First-principles data

N dopant at the O site of amorphous Ga-Zn-O with cation ratio Ga:Zn = 1:5, O site originally coordinated by four Zn atoms at 1.89, 1.94, 1.96 and 2.19 Å
functional: HSE06 (relaxed in HSE06)
remark: a learned potential made the glass; not checked against measurements, and a related check on crystals missed; one site in one model
transition level below conduction band (+1/0): 0.88 eV
transition level below conduction band (0/-1): 0.88 eV
transition level above valence band (+1/-1): 1.70 eV
transition level above valence band (+1/0): 1.71 eV
transition level above valence band (0/-1): 1.70 eV